We ran DFT-r2SCAN on ScCo2B2C in I4/mmm and found that its elastic tensor component C11 is 325 GPa, its elastic tensor component C12 is 177 GPa, its elastic tensor component C13 is 123 GPa, its elastic tensor component C33 is 408 GPa, its elastic tensor component C44 is 70.0 GPa and its elastic tensor component C66 is 155 GPa.